When a Cs₂SnTeSe₂(001) slab (space group C2/m) is calculated with DFT-r2SCAN, the surface energy per unit area is 0.14 J/m². We ran DFT-r2SCAN on the (01-12) surface of CaPbMgTe3 (space group P3m1) and found that its surface energy per unit area is 0.27 J/m². When a Tl₂BaO₂(0001) slab (space group R-3m) is calculated with r2SCAN+rVV10, the surface energy per unit area is 0.20 J/m². When an Y₅Ge₃C(0001) slab (space group P6₃/mcm) is calculated with DFT-PBEsol, the surface energy per unit area is 1.11 J/m². We ran DFT-r2SCAN on a Fe₈Ga(02-21) slab (space group R-3) and found that its surface energy per unit area is 2.44 J/m². We ran DFT-r2SCAN on an Ir₄SnSb₃(10-11) slab (space group R3) and found that its surface energy per unit area is 0.70 J/m². We ran DFT-r2SCAN on a TiNb₂Co₂NiSi₃(10-12) slab (space group P3m1) (no spin) (remark: may be polar) and found that its surface energy per unit area is 2.70 J/m². We ran DFT-r2SCAN on an ErY₂CuO₆(1-10) slab (space group P-1) and found that its surface energy per unit area is 0.97 J/m².